Calculations on the (100) surface of Co3Pt3Ni2 [Immm] (9.1 Å film) with PBEsol yield a density of electronic states g(E) within roughly 0.2 eV on either side of the Fermi level of 1.318 states/eV per atom, a spin polarization near the Fermi level of -69.83 % and a maximum spin magnetic moment on a single atom of 1.998 Bohr magnetons.
Calculations on the (100) surface of MgAg2TiS4 [I-4] (11.3 Å film) with HSE06 yield a computed energy band gap of 2.3 eV.
With WC, we obtain for the neutral V_Ga defect (next to 10 Ga, 1 Sr and 3 Zn) in Ga9 Sr1 Zn3 [P1̄] (26-site supercell, all Δμ = 0 relative to the elemental phases) (remark: doubtful: it includes the strain energy of another functional's geometry) an energy of formation of 0.5 eV.
With HSE06, we obtain for the (110) surface of RhSn4 [Ccce] (8.3 Å film) a work function Φ of 4.4 eV.
Calculations on Al4 In1 P5(1 0 0) [I4̄] (4.4 Å thin film) with AM05 yield an IP of 5.5 eV.
With PBEsol, we obtain for Al1 Co4 Cu4 Ga2 In1 Ti4 [I4̄2m] a V/N of 13 Å3/atom.
With BEEF-vdW, we obtain for Bi1 La2 N1(1 0 0) [P4/nmm] (4.8 Å thin film) (remark: doubtful: it includes the strain energy of another functional's geometry) a surface formation energy of 0.7 J m-2.
With PET-OMAD-S (machine-learned potential), we obtain for In5CP2N2 [C2/m] a formation energy of 0.5 eV/atom.